First-principles data

Ag2 Ga2 S3 Te1 (C2) by HSE06 -> calculated energy gap 1.9 eV
beta-zirconium molybdate by HSE06 -> calculated energy gap 4.4 eV
Cu2 Si1 Te3 (Cc) by HSEsol -> calculated energy gap 1.0 eV
tantalum tetraiodide (C2/m) by HSE06+D3 -> calculated energy gap 1.0 eV